| crystal | space group | case | functional | result | measured |
|---|---|---|---|---|---|
| Mn3Fe2SiC | No. 63 | - | PBE | unit cell dimension a 9.962 Å; lattice constant b 7.796 Å; lattice constant c 7.412 Å | - |
| eta-Fe5Si3 | - | - | PBEsol | unit cell dimension a 6.617 Å; lattice constant c 4.622 Å; density ρ 6.886 g/cm³; mean nearest-neighbour distance 2.289 Å; d_min(Si–first shell) 2.282 Å; maximum first-shell bond length around silicon 2.694 Å | a = 6.76, c = 4.736 Å (hexagonal P6_3/mcm, 298 K, zero-pressure value of quadratic fit to compression data, ADXRD in DAC), density 6.474 g/cm³ (X-ray) |
| HgZnSSe | No. 156 | biaxial ε_∥ = -4.5%, (0001) plane | PBE | unit cell dimension a 3.934 Å; lattice constant c 28.34 Å; density ρ 6.593 g/cm³; mean nearest-neighbour distance 2.446 Å; d_min(Zn–first shell) 2.325 Å; maximum first-shell bond length around zinc 2.458 Å | - |
| K3Mn2SbO6 | C2/m | - | PBE+U | unit cell dimension a 5.699 Å; lattice constant b 9.873 Å; lattice constant c 6.406 Å; lattice angle β of the conventional cell 107.2 deg | - |
| InGaAl2N4 | Pm | +1.5% biaxial strain in the (010) plane | PBEsol | unit cell dimension a 5.332 Å; lattice constant b 3.188 Å; lattice constant c 5.700 Å; density ρ 5.048 g/cm³; mean nearest-neighbour distance 1.940 Å; d_min(N–first shell) 1.880 Å | - |
| Mg2ZnO3 | I4/mmm | - | PBEsol | unit cell dimension a 2.996 Å; lattice constant c 12.68 Å; density ρ 4.728 g/cm³; mean nearest-neighbour distance 2.105 Å; d_min(Mg–first shell) 2.098 Å; maximum first-shell bond length around magnesium 2.119 Å | - |
| Ta2Nb2C2TeS | No. 25 | uniaxial strain ε = +1% along [010] | PBE | unit cell dimension a 3.104 Å; lattice constant b 3.268 Å; lattice constant c 11.82 Å; density ρ 10.13 g/cm³; mean nearest-neighbour distance 2.394 Å; d_min(C–first shell) 2.248 Å | - |
| SnSi3C2Ge2 | Pm | at 20 GPa | r²SCAN | unit cell dimension a 4.647 Å; lattice constant b 2.989 Å; lattice constant c 7.839 Å; density ρ 5.678 g/cm³; mean nearest-neighbour distance 2.000 Å | - |
| ZrTi3NbN5 | No. 107 | biaxial ε_∥ = +1.2%, (001) plane | r²SCAN | unit cell dimension a 3.123 Å; lattice constant c 21.69 Å; density ρ 6.244 g/cm³; mean nearest-neighbour distance 2.118 Å; d_min(Zr–first shell) 2.206 Å; maximum first-shell bond length around zirconium 2.235 Å | - |
| Pt5Pd2NiSi8 | No. 6 | uniaxial strain ε = +2.4% along [010] | PBE | unit cell dimension a 5.935 Å; lattice constant b 3.656 Å; lattice constant c 11.10 Å; density ρ 10.15 g/cm³; mean nearest-neighbour distance 2.417 Å; d_min(Pt–first shell) 2.372 Å | - |
| In2BAs3 | No. 156 | biaxial ε_∥ = +3%, (0001) plane | PBE | unit cell dimension a 4.190 Å; lattice constant c 10.02 Å; density ρ 5.069 g/cm³; mean nearest-neighbour distance 2.415 Å; d_min(In–first shell) 2.627 Å; maximum first-shell bond length around indium 2.668 Å | - |
| Ni3Al4 | No. 12 | biaxial ε_∥ = -1.2%, (100) plane | PBEsol | unit cell dimension a 11.46 Å; lattice constant b 3.795 Å; lattice constant c 4.695 Å; density ρ 4.841 g/cm³; mean nearest-neighbour distance 2.380 Å; d_min(Ni–first shell) 2.374 Å | - |
| YScAl2N4 | No. 12 | - | PBEsol | unit cell dimension a 10.15 Å; lattice constant b 3.099 Å; lattice constant c 5.450 Å; density ρ 4.792 g/cm³; mean nearest-neighbour distance 2.109 Å; lattice angle β of the conventional cell 99.69 deg | - |
| 24R-silicon carbide | - | biaxial ε_∥ = +2.4%, (0001) plane | PBE | unit cell dimension a 3.170 Å; lattice constant c 60.46 Å; density ρ 3.038 g/cm³; mean nearest-neighbour distance 1.903 Å; d_min(Si–first shell) 1.901 Å; maximum first-shell bond length around silicon 1.933 Å | unstrained SiC (27R, R3m): a = 3.08, c = 68 Å; unstrained SiC (6H, P63mc): density 3210 kg/m³ (300 K) |
| zinc selenide | No. 129 | biaxial ε_∥ = -3%, (001) plane | PBE+D3(BJ) | unit cell dimension a 3.950 Å; lattice constant c 5.436 Å; density ρ 5.652 g/cm³; mean nearest-neighbour distance 2.504 Å; d_min(Zn–first shell) 2.504 Å; maximum first-shell bond length around zinc 2.504 Å | unstrained ZnSe (cubic, F-43m): density 5.26 g/cm³ |
| A15 trivanadium silicide | - | - | PBE | unit cell dimension a 4.702 Å; density ρ 5.778 g/cm³; mean nearest-neighbour distance 2.421 Å | a = 4.72 Å (A15, with 1.3% Fe, Mn), density 5.76 g/cm³ (A15, calculated from X-ray cell) |